CoAl2 (P-3m1), (11-20) surface, 5.5 Å film; PBEsol; electronic DOS in a window of about ±0.2 eV centered on the Fermi energy 0.893 states/eV per atom; spin polarization P close to the Fermi level -29.52 %; maximum spin magnetic moment on a single atom 1.043 μB
epsilon-FeSi (P213), (001) surface, 8.8 Å film; PET-OMat-S (machine-learned potential); surface energy per unit area 2.2 J/m2
CrCuS<sub>2</sub> (#160), (11-20)-oriented surface, 5.2-Å-thick slab; PBEsol; surface energy per unit area 0.8 J/m2
Au<sub>3</sub>Pd, thin film exposing the (111) face, roughly 9 Å in thickness, outermost Au sites occupied by Cu; vdW-DF-cx (remark: doubtful); electronic DOS in a window of about ±0.2 eV centered on the Fermi energy 0.339 states/eV per atom